Simulation summary

MoMnGe (Pnma) | r2SCAN | net magnetic moment μ 0.0 μ_B/atom
CdAlSbSe (Pca21) | r2SCAN+rVV10 | average volume per atom 28 A^3/atom
Cr6CN3 (R3) | r2SCAN | ρ_calc 6.27 g/cm3 | decomposition energy (negative if stable) 189 meV per atom | cohesive energy 4.62 eV/atom | density of states at the Fermi level 0.42 per eV per atom
Na2CuO2 (Cmc21) | r2SCAN+U | net magnetic moment μ 0.0 μ_B/atom